Simulation summary

Formula & Symmetry & measured & Theory & Static dielectric constant \\
\hline
rock-salt SrS & Fm$\bar{3}$m, cubic & static permittivity 9.4 & DFT (PBEsol) & 12 \\